- F on S's site beside a vacancy of S across the layer in free-standing monolayer 2H-WS2: HSE06 (remark: the same atoms are lower as another defect; not checked against measurements) association energy (neutral pair from neutral constituents, isolated defects minus complex) 0.18 eV